Formula & Space group & System & Theory & Unit-cell parameter a [Å] & c [Å] & ⟨d$_{NN}$⟩ (dopant site, 6-fold coordination) [Å] & Atomic volume change ΔΩ/Ω$_{0}$ [%] \\
\hline
TaNb$_{6}$C$_{2}$N$_{5}$ & P$\bar{6}$m2, No. 187 & O substituting for N ($\mathrm{O_{N}}$) (site 1 of 3), 20% O substitution & DFT-r2SCAN & 2.974 & 20.25 & 2.296 & 0.496 \\